Relaxed structures from a DFT study of interstitial F at the perfect screw dislocation in Ge (Fd-3m)

They can include metastable forms and reference structures, such as a clean host or a free molecule. Learned potentials proposed many of the starting structures, and made any amorphous part.

The defect in the dipole's cell (FGe576, charge +1), relaxed in r2SCAN:
577
Lattice="21.2816 -19.7002 2.0054 20.7081 19.7002 -2.014 0 0 16.0607" pbc="T T T"
Ge 30.173 10.25 -1.002
Ge 27.837 9.479 -0.776
Ge 13.864 6.901 -0.665
Ge 13.869 9.361 -0.733
Ge 25.527 6.193 -0.568
Ge 16.185 10.204 -0.591
Ge 23.175 10.284 -0.575
Ge 16.184 12.667 -0.556
Ge 25.486 13.59 -0.613
Ge 18.553 6.138 -0.496
Ge 20.867 6.98 -0.486
Ge 20.856 9.443 -0.532
Ge 23.166 12.748 -0.521
Ge 18.498 13.507 -0.48
Ge 18.585 3.677 -0.346
Ge 18.474 15.968 -0.338
Ge 20.779 16.823 -0.318
Ge 20.718 19.28 -0.052
Ge 14.185 -0.474 0.049
Ge 16.444 0.377 -0.033
Ge 40.813 0.405 0.004
Ge 5.834 0.472 0.084
Ge 30.091 0.555 0.313
Ge 25.761 -3.657 0.41
Ge 14.112 -2.939 0.379
Ge 5.712 2.922 0.375
Ge 36.07 3.616 0.4
Ge 33.753 2.752 0.53
Ge 28.08 -2.813 0.555
Ge 8.043 3.672 0.63
Ge 11.832 -3.875 0.67
Ge 8.043 6.151 0.733
Ge 11.824 -6.296 0.752
Ge 30.465 -6.974 0.869
Ge 31.349 6.976 0.887
Ge 10.36 9.417 1.009
Ge 31.356 9.435 0.959
Ge 9.47 -6.988 1.085
Ge 10.358 6.95 1.09
Ge 32.787 -6.195 1.235
Ge 28.996 6.274 1.217
Ge 12.699 10.179 1.237
Ge 32.785 -3.726 1.344
Ge 28.99 3.852 1.28
Ge 26.676 10.29 1.281
Ge 26.672 12.76 1.343
Ge 7.062 -2.775 1.437
Ge 12.748 2.798 1.401
Ge 15.048 6.103 1.39
Ge 17.36 9.401 1.433
Ge 24.35 9.472 1.415
Ge 15.013 13.477 1.443
Ge 15.067 3.64 1.547
Ge 22.042 6.169 1.529
Ge 17.367 6.939 1.485
Ge 24.359 7.009 1.45
Ge 19.676 10.241 1.475
Ge 19.666 12.703 1.522
Ge 21.98 13.545 1.51
Ge 4.747 -3.64 1.559
Ge 35.108 -2.944 1.589
Ge 26.712 2.924 1.589
Ge 10.75 -0.568 1.677
Ge 19.76 2.858 1.697
Ge 22.067 3.705 1.673
Ge 21.948 16.005 1.66
Ge 34.996 -0.492 1.888
Ge 26.639 0.456 1.909
Ge 17.539 -0.452 2.035
Ge 24.382 -0.395 1.992
Ge 2.29 0.441 1.987
Ge 12.966 0.37 1.965
Ge 19.84 0.402 1.981
Ge 37.309 0.371 1.992
Ge 6.97 -0.34 2.115
Ge 20.041 -16.838 2.28
Ge 22.345 -15.982 2.299
Ge 22.241 -3.695 2.305
Ge 17.595 -2.911 2.283
Ge 24.547 -2.842 2.349
Ge 22.323 -13.522 2.44
Ge 19.958 -6.998 2.447
Ge 15.286 -3.753 2.388
Ge 37.257 2.822 2.359
Ge 4.542 3.743 2.389
Ge 17.655 -12.768 2.484
Ge 24.636 -12.682 2.515
Ge 17.649 -10.302 2.537
Ge 24.637 -10.22 2.549
Ge 19.967 -9.46 2.492
Ge 15.3 -6.212 2.531
Ge 22.272 -6.155 2.455
Ge 15.336 -13.612 2.576
Ge 26.96 -6.918 2.621
Ge 10.621 -2.893 2.617
Ge 12.985 -9.498 2.742
Ge 26.953 -9.377 2.688
Ge 12.987 -7.046 2.747
Ge 29.315 -3.651 2.69
Ge 32.543 3.634 2.664
Ge 29.298 -6.125 2.815
Ge 9.197 3.008 2.763
Ge 32.543 6.106 2.81
Ge 30.098 0.596 2.935
Ge 9.099 0.599 3.048
Ge 30.174 10.268 3.022
Ge 33.986 -7.071 3.238
Ge 8.297 -6.131 3.163
Ge 30.187 3.008 3.213
Ge 11.547 6.112 3.168
Ge 8.311 -3.655 3.283
Ge 11.549 3.641 3.314
Ge 27.846 7.022 3.284
Ge 13.866 9.386 3.295
Ge 27.842 9.483 3.27
Ge 31.627 -2.899 3.358
Ge 13.872 6.922 3.36
Ge 16.188 10.209 3.427
Ge 23.17 10.276 3.438
Ge 25.481 13.58 3.39
Ge 18.544 6.13 3.517
Ge 25.524 6.201 3.456
Ge 20.86 6.974 3.525
Ge 20.852 9.436 3.48
Ge 16.181 12.67 3.463
Ge 23.163 12.739 3.49
Ge 18.494 13.513 3.538
Ge 36.281 -3.762 3.593
Ge 3.542 -2.835 3.626
Ge 16.259 2.817 3.613
Ge 25.541 3.74 3.589
Ge 38.587 -2.915 3.693
Ge 23.236 2.895 3.704
Ge 18.571 3.667 3.665
Ge 18.47 15.976 3.684
Ge 20.774 16.825 3.703
Ge 38.538 -0.455 3.944
Ge 27.971 -0.341 3.863
Ge 3.377 -0.391 3.986
Ge 21.004 -0.419 4.018
Ge 16.305 0.369 3.99
Ge 23.286 0.439 3.987
Ge 33.97 0.366 4.019
Ge 40.836 0.401 3.992
Ge 20.694 19.281 3.992
Ge 13.985 -0.488 4.099
Ge 5.634 0.46 4.065
Ge 23.52 -16.805 4.28
Ge 18.861 -16.029 4.322
Ge 18.766 -3.729 4.307
Ge 21.072 -2.877 4.282
Ge 31.754 -0.573 4.302
Ge 18.79 -6.19 4.448
Ge 25.75 -3.637 4.422
Ge 14.109 -2.938 4.393
Ge 5.71 2.924 4.392
Ge 36.065 3.64 4.431
Ge 18.835 -13.566 4.47
Ge 25.808 -13.5 4.525
Ge 21.15 -12.72 4.458
Ge 21.144 -10.256 4.502
Ge 23.462 -9.414 4.542
Ge 16.476 -7.028 4.526
Ge 23.458 -6.95 4.488
Ge 28.067 -2.777 4.542
Ge 14.165 -12.792 4.631
Ge 16.479 -9.491 4.561
Ge 25.777 -6.106 4.584
Ge 11.776 -3.688 4.647
Ge 33.746 2.796 4.579
Ge 28.128 -12.684 4.697
Ge 14.164 -10.334 4.699
Ge 28.13 -10.226 4.711
Ge 7.989 3.861 4.684
Ge 11.78 -6.168 4.754
Ge 8 6.281 4.764
Ge 30.469 -6.986 4.891
Ge 31.358 6.946 4.888
Ge 30.459 -9.447 4.965
Ge 10.364 9.428 5.024
Ge 31.355 9.415 4.964
Ge 9.463 -6.966 5.113
Ge 10.354 6.967 5.099
Ge 32.824 -6.303 5.225
Ge 29.039 6.151 5.242
Ge 32.829 -3.882 5.308
Ge 29.049 3.672 5.344
Ge 12.695 10.202 5.276
Ge 26.656 10.319 5.295
Ge 7.072 -2.816 5.418
Ge 12.76 2.759 5.449
Ge 15.048 6.087 5.407
Ge 17.361 9.397 5.449
Ge 24.342 9.473 5.432
Ge 26.654 12.775 5.362
Ge 22.033 6.173 5.543
Ge 17.367 6.932 5.503
Ge 24.347 7.01 5.467
Ge 19.679 10.239 5.49
Ge 19.672 12.703 5.535
Ge 15.013 13.48 5.465
Ge 21.987 13.549 5.523
Ge 4.752 -3.659 5.56
Ge 35.108 -2.945 5.602
Ge 26.715 2.921 5.6
Ge 15.076 3.618 5.569
Ge 9.066 0.552 5.691
Ge 19.75 2.859 5.708
Ge 22.055 3.711 5.685
Ge 21.959 16.011 5.672
Ge 35.18 -0.48 5.939
Ge 26.829 0.468 5.889
Ge 17.533 -0.457 6
Ge 6.852 -0.387 5.98
Ge 24.511 -0.387 5.997
Ge 19.815 0.401 5.969
Ge 37.439 0.371 6.011
Ge 12.848 0.324 6.13
Ge 2.285 0.437 6.056
Ge 20.046 -16.844 6.291
Ge 22.35 -15.993 6.31
Ge 22.252 -3.685 6.324
Ge 17.586 -2.913 6.289
Ge 15.28 -3.759 6.406
Ge 24.564 -2.835 6.376
Ge 37.274 2.817 6.368
Ge 4.54 3.742 6.401
Ge 22.328 -13.531 6.454
Ge 17.657 -12.758 6.502
Ge 24.641 -12.689 6.529
Ge 19.969 -9.454 6.51
Ge 19.963 -6.991 6.465
Ge 15.299 -6.22 6.537
Ge 22.279 -6.148 6.473
Ge 15.339 -13.598 6.604
Ge 17.652 -10.295 6.554
Ge 24.635 -10.229 6.564
Ge 26.954 -6.947 6.63
Ge 9.197 2.877 6.631
Ge 12.978 -9.5 6.726
Ge 26.959 -9.414 6.697
Ge 12.977 -7.038 6.711
Ge 29.275 -3.659 6.678
Ge 32.51 3.63 6.717
Ge 29.277 -6.132 6.824
Ge 10.623 -3.021 6.779
Ge 32.523 6.107 6.837
Ge 31.721 -0.63 6.94
Ge 30.173 10.25 7.029
Ge 10.719 -0.611 7.064
Ge 8.276 -6.125 7.19
Ge 31.629 -3.041 7.239
Ge 11.526 6.108 7.175
Ge 27.835 7.035 7.247
Ge 33.977 -7.042 7.295
Ge 8.271 -3.655 7.332
Ge 11.508 3.635 7.297
Ge 13.87 9.36 7.302
Ge 27.835 9.485 7.251
Ge 30.194 2.876 7.373
Ge 13.864 6.901 7.368
Ge 16.186 10.204 7.441
Ge 25.485 13.592 7.419
Ge 18.553 6.138 7.536
Ge 25.524 6.195 7.461
Ge 20.867 6.98 7.546
Ge 20.856 9.443 7.5
Ge 23.174 10.284 7.456
Ge 16.184 12.667 7.477
Ge 23.165 12.749 7.51
Ge 36.276 -3.761 7.608
Ge 3.563 -2.839 7.633
Ge 16.279 2.824 7.641
Ge 25.538 3.735 7.605
Ge 18.498 13.507 7.551
Ge 38.579 -2.912 7.718
Ge 23.229 2.894 7.707
Ge 18.584 3.677 7.686
Ge 18.474 15.968 7.695
Ge 20.779 16.822 7.713
Ge 33.842 0.315 7.892
Ge 38.526 -0.457 8.013
Ge 3.517 -0.39 8.008
Ge 20.98 -0.419 8.006
Ge 27.844 -0.396 8.017
Ge 16.445 0.377 7.999
Ge 23.279 0.434 7.953
Ge 40.807 0.403 8.034
Ge 20.716 19.28 7.978
Ge 14.186 -0.473 8.08
Ge 5.835 0.473 8.115
Ge 23.516 -16.804 8.305
Ge 18.868 -16.024 8.332
Ge 18.758 -3.724 8.318
Ge 21.064 -2.876 8.294
Ge 30.059 0.541 8.29
Ge 25.759 -3.66 8.44
Ge 14.112 -2.939 8.409
Ge 5.712 2.922 8.406
Ge 36.068 3.617 8.435
Ge 18.84 -13.564 8.482
Ge 25.809 -13.499 8.549
Ge 21.153 -12.72 8.468
Ge 21.145 -10.259 8.515
Ge 16.466 -7.029 8.542
Ge 23.456 -6.957 8.503
Ge 18.782 -6.187 8.462
Ge 16.472 -9.492 8.578
Ge 23.461 -9.419 8.556
Ge 25.775 -6.123 8.597
Ge 28.078 -2.822 8.597
Ge 33.751 2.753 8.573
Ge 14.148 -12.78 8.652
Ge 14.146 -10.31 8.714
Ge 11.832 -3.875 8.701
Ge 8.044 3.674 8.66
Ge 28.121 -12.663 8.763
Ge 28.126 -10.21 8.757
Ge 11.824 -6.296 8.782
Ge 8.043 6.153 8.764
Ge 30.464 -6.972 8.902
Ge 31.354 6.967 8.916
Ge 30.462 -9.438 8.981
Ge 10.359 9.421 9.038
Ge 31.358 9.43 8.985
Ge 9.47 -6.988 9.115
Ge 10.358 6.953 9.12
Ge 28.996 6.28 9.237
Ge 32.782 -6.181 9.251
Ge 28.996 3.863 9.322
Ge 12.696 10.192 9.265
Ge 26.677 10.29 9.312
Ge 32.759 -3.71 9.387
Ge 12.748 2.799 9.432
Ge 15.048 6.104 9.423
Ge 24.35 9.472 9.446
Ge 26.672 12.759 9.374
Ge 7.062 -2.774 9.468
Ge 17.368 6.939 9.517
Ge 24.36 7.009 9.483
Ge 17.36 9.401 9.465
Ge 19.676 10.241 9.506
Ge 15.01 13.483 9.473
Ge 21.979 13.545 9.541
Ge 4.747 -3.639 9.59
Ge 35.094 -2.955 9.618
Ge 26.716 2.922 9.61
Ge 15.067 3.641 9.579
Ge 22.043 6.169 9.56
Ge 19.666 12.703 9.554
Ge 10.75 -0.567 9.708
Ge 19.762 2.858 9.728
Ge 22.069 3.705 9.705
Ge 21.948 16.005 9.691
Ge 34.97 -0.504 9.928
Ge 26.634 0.456 9.937
Ge 24.377 -0.396 10.018
Ge 2.288 0.44 10.017
Ge 12.967 0.37 9.996
Ge 19.843 0.401 10.014
Ge 37.29 0.368 10.021
Ge 17.541 -0.452 10.067
Ge 6.971 -0.339 10.145
Ge 20.043 -16.84 10.308
Ge 22.345 -15.984 10.327
Ge 22.242 -3.695 10.336
Ge 17.595 -2.911 10.314
Ge 15.286 -3.753 10.418
Ge 24.548 -2.844 10.38
Ge 37.263 2.823 10.389
Ge 4.542 3.743 10.419
Ge 22.322 -13.524 10.47
Ge 17.654 -12.768 10.514
Ge 24.635 -12.683 10.544
Ge 19.966 -9.461 10.523
Ge 19.958 -6.998 10.477
Ge 22.272 -6.156 10.485
Ge 15.334 -13.612 10.609
Ge 17.648 -10.303 10.568
Ge 24.636 -10.221 10.579
Ge 15.3 -6.213 10.561
Ge 10.621 -2.893 10.648
Ge 26.951 -9.377 10.718
Ge 26.963 -6.919 10.65
Ge 29.362 -3.639 10.712
Ge 32.539 3.626 10.71
Ge 12.985 -9.499 10.772
Ge 12.987 -7.046 10.776
Ge 29.296 -6.113 10.843
Ge 9.197 3.009 10.794
Ge 32.543 6.097 10.843
Ge 30.099 0.576 10.901
Ge 9.099 0.6 11.079
Ge 30.177 10.263 11.051
Ge 8.297 -6.131 11.194
Ge 30.183 2.982 11.24
Ge 11.546 6.115 11.197
Ge 33.979 -7.054 11.263
Ge 8.311 -3.655 11.313
Ge 11.548 3.643 11.344
Ge 27.853 7.017 11.315
Ge 13.863 9.395 11.323
Ge 27.845 9.478 11.298
Ge 31.64 -2.735 11.352
Ge 13.87 6.928 11.39
Ge 25.481 13.578 11.421
Ge 18.545 6.13 11.548
Ge 25.529 6.199 11.486
Ge 20.853 9.436 11.511
Ge 16.187 10.212 11.457
Ge 23.171 10.275 11.469
Ge 16.178 12.673 11.491
Ge 23.163 12.738 11.521
Ge 36.276 -3.756 11.625
Ge 16.261 2.817 11.644
Ge 25.552 3.738 11.619
Ge 20.862 6.973 11.557
Ge 18.492 13.515 11.569
Ge 38.583 -2.913 11.723
Ge 3.542 -2.836 11.658
Ge 23.244 2.895 11.733
Ge 18.573 3.667 11.696
Ge 18.468 15.977 11.713
Ge 20.773 16.826 11.733
Ge 27.98 -0.347 11.876
Ge 38.53 -0.453 11.973
Ge 3.377 -0.391 12.016
Ge 16.306 0.369 12.021
Ge 23.296 0.438 12.021
Ge 40.83 0.401 12.021
Ge 20.693 19.282 12.02
Ge 13.985 -0.488 12.13
Ge 21.012 -0.418 12.051
Ge 33.982 0.398 12.053
Ge 5.634 0.46 12.096
Ge 23.52 -16.805 12.31
Ge 18.864 -16.03 12.348
Ge 18.768 -3.728 12.337
Ge 21.075 -2.876 12.313
Ge 25.758 -3.64 12.45
Ge 14.11 -2.939 12.423
Ge 5.71 2.924 12.422
Ge 36.079 3.663 12.449
Ge 18.835 -13.566 12.5
Ge 21.15 -12.72 12.487
Ge 21.144 -10.257 12.532
Ge 23.458 -6.951 12.518
Ge 18.792 -6.189 12.478
Ge 31.715 -0.309 12.513
Ge 25.808 -13.499 12.555
Ge 16.479 -9.49 12.591
Ge 23.462 -9.416 12.572
Ge 16.477 -7.027 12.556
Ge 25.777 -6.109 12.612
Ge 28.077 -2.786 12.552
Ge 33.771 2.829 12.624
Ge 14.163 -12.791 12.665
Ge 28.128 -12.682 12.727
Ge 14.164 -10.333 12.73
Ge 28.132 -10.224 12.741
Ge 11.776 -3.688 12.678
Ge 7.988 3.862 12.715
Ge 11.78 -6.169 12.784
Ge 8 6.282 12.794
Ge 30.473 -6.977 12.914
Ge 31.361 6.945 12.924
Ge 30.46 -9.44 12.994
Ge 31.356 9.412 12.995
Ge 9.465 -6.969 13.141
Ge 10.354 6.97 13.129
Ge 10.364 9.431 13.052
Ge 32.822 -6.267 13.246
Ge 32.808 -3.839 13.283
Ge 29.042 6.141 13.274
Ge 12.693 10.214 13.304
Ge 26.66 10.312 13.326
Ge 7.071 -2.816 13.449
F 31.386 1.504 13.37
Ge 29.062 3.664 13.377
Ge 15.047 6.088 13.435
Ge 26.655 12.77 13.393
Ge 12.759 2.759 13.479
Ge 17.367 6.933 13.533
Ge 24.351 7.008 13.498
Ge 17.36 9.398 13.478
Ge 24.344 9.47 13.462
Ge 19.679 10.239 13.52
Ge 15.011 13.485 13.495
Ge 4.753 -3.66 13.591
Ge 35.094 -2.937 13.63
Ge 26.727 2.924 13.633
Ge 15.075 3.619 13.598
Ge 22.035 6.171 13.574
Ge 19.671 12.704 13.564
Ge 21.987 13.549 13.553
Ge 9.066 0.552 13.721
Ge 19.754 2.859 13.738
Ge 22.061 3.71 13.714
Ge 21.959 16.012 13.701
Ge 26.857 0.471 13.918
Ge 17.536 -0.456 14.031
Ge 35.184 -0.472 13.963
Ge 6.851 -0.388 14.01
Ge 24.533 -0.383 14.03
Ge 19.819 0.401 14
Ge 37.44 0.378 14.043
Ge 2.284 0.437 14.085
Ge 12.847 0.324 14.16
Ge 20.046 -16.843 14.32
Ge 22.35 -15.994 14.34
Ge 17.587 -2.912 14.319
Ge 15.281 -3.759 14.436
Ge 22.258 -3.681 14.354
Ge 24.571 -2.833 14.403
Ge 37.278 2.826 14.388
Ge 4.539 3.742 14.432
Ge 22.327 -13.532 14.483
Ge 17.667 -12.745 14.532
Ge 19.975 -9.447 14.54
Ge 19.967 -6.986 14.496
Ge 22.283 -6.144 14.503
Ge 15.354 -13.581 14.634
Ge 24.641 -12.691 14.559
Ge 17.659 -10.285 14.585
Ge 24.634 -10.231 14.594
Ge 15.3 -6.219 14.568
Ge 26.958 -9.418 14.727
Ge 12.977 -7.037 14.741
Ge 26.951 -6.953 14.659
Ge 29.271 -3.671 14.704
Ge 9.197 2.877 14.661
Ge 32.529 3.663 14.743
Ge 12.979 -9.499 14.757
Ge 29.273 -6.14 14.85
Ge 10.623 -3.022 14.809
Ge 32.537 6.128 14.88
Ge 31.73 -0.699 15.077
Ge 10.718 -0.612 15.094
Ge 8.277 -6.128 15.219
Ge 11.526 6.108 15.204
Ge 33.972 -7.027 15.316
Ge 31.63 -3.095 15.275
Ge 11.508 3.635 15.327
Ge 27.84 7.027 15.28
Ge 8.271 -3.657 15.362
Ge 30.227 2.879 15.404
Ge 36.273 -3.755 15.629
Ge 25.541 3.732 15.636
Ge 38.577 -2.909 15.746
Ge 3.564 -2.84 15.663
Ge 16.279 2.824 15.67
Ge 23.232 2.894 15.739
Ge 33.85 0.308 15.928
Ge 38.533 -0.454 16.039
Ge 3.517 -0.39 16.037
Ge 20.987 -0.418 16.037
Ge 23.289 0.434 15.983
Ge 27.875 -0.381 16.06
Ge 23.514 -16.804 16.336
Ge 18.761 -3.721 16.348
Ge 21.067 -2.874 16.323
Ge 18.872 -16.021 16.363
Ge 18.844 -13.561 16.513
Ge 21.156 -12.718 16.499
Ge 21.147 -10.257 16.546
Ge 23.458 -6.955 16.534
Ge 18.785 -6.183 16.493
Ge 25.809 -13.499 16.579
Ge 16.478 -9.484 16.608
Ge 23.464 -9.417 16.586
Ge 16.47 -7.023 16.573
Ge 25.777 -6.121 16.626
Ge 14.158 -12.765 16.681
Ge 14.153 -10.299 16.744
Ge 28.121 -12.664 16.794
Ge 28.127 -10.211 16.787
Ge 30.463 -9.44 17.012
